With GGA-PBEsol, we obtain for Fe2Ni5Pd2 (#12) a volume per atom of 11.6 Å^3/atom.
Calculations on CdZn3S2Te2 (P3m1) with PET-MAD-S 1.6 (machine-learned potential) yield a ΔEf of -0.71 eV per atom.
Calculations on the IrRh3 (1 1 0) surface (#47) (8.8 Å slab) with r²SCAN (remark: doubtful) yield a density of states within about 0.2 eV of the Fermi energy of 1.337 states/eV per atom.
With r²SCAN, we obtain for bismuth substituting for tin (BiSn) (next to 2 S and 4 Te) in S4Sn3Te4Ti (#5) (site fraction 1/6) a substitutional energy of 0.20 eV.
Calculations on the (11-20) surface of KRhF6 (R-3) (3.7 Å film) with HSE12s yield a calculated VBM–CBM gap of 2.57 eV.
With r2SCAN+SOC, we obtain for Ti2SnPtSe8 (C2/m) (remark: doubtful: it includes the strain energy of another functional's geometry) a ΔEf of -0.80 eV per atom.
With SCAN, we obtain for a neutral lead monovacancy (VPb) (next to 6 Se) in Pb3Se2Te (#164) (24-atom supercell, elemental reference states) a ΔEf of 2.33 eV.
With r2SCAN+SOC, we obtain for the In3La2Rh2 (1 0 0) surface (#12) (14.1 Å slab) a density of states within about 0.2 eV of the Fermi energy of 0.726 states/eV per atom.